First-principles data

## manganese indium fluoride Mn3In2F8 in C2/m
r2SCAN+U+rVV10 results
density ρ: 3.91 g/cm^3
decomposition energy ΔEd (compound minus competing phases): 88 meV per atom

## barium fluoride Ba2F5 in R-3m
r2SCAN+rVV10 results
density ρ: 4.96 g/cm^3
decomposition energy ΔEd (compound minus competing phases): 22 meV per atom
atomisation energy per atom: 4.88 eV/atom

## CuAlTeS in Cc
r2SCAN+rVV10 results
density ρ: 4.68 g/cm^3
decomposition energy ΔEd (compound minus competing phases): 43 meV per atom
atomisation energy per atom: 4.01 eV/atom

## chalcopyrite copper aluminum diselenide
r2SCAN results
density ρ: 4.78 g/cm^3
decomposition energy ΔEd (compound minus competing phases): -38 meV per atom
atomisation energy per atom: 3.90 eV/atom
experiment: density 4.7 g/cm³ (chalcopyrite)

## strontium palladium antimonide SrPd5Sb3 in Cmcm
r2SCAN results
density ρ: 8.55 g/cm^3
decomposition energy ΔEd (compound minus competing phases): 17 meV per atom
atomisation energy per atom: 3.97 eV/atom
DOS at the Fermi level: 0.40 per eV per atom

## yttrium zirconium nitride Y3ZrN4 in R-3m
r2SCAN+rVV10 results
density ρ: 6.24 g/cm^3
decomposition energy ΔEd (compound minus competing phases): 10 meV per atom
atomisation energy per atom: 6.82 eV/atom
DOS at the Fermi level: 0.15 per eV per atom

## LaSb3S6 in P21/m
r2SCAN results
density ρ: 4.36 g/cm^3
decomposition energy ΔEd (compound minus competing phases): -1 meV per atom
atomisation energy per atom: 3.79 eV/atom

## copper gallium aluminum sulfide Cu2GaAlS4 in I-4
r2SCAN results
density ρ: 3.96 g/cm^3
decomposition energy ΔEd (compound minus competing phases): 1 meV per atom
atomisation energy per atom: 4.09 eV/atom